HSE06 run on BaSrHf2Te6 (Pmn21) finished: theoretical band gap = 0.3 eV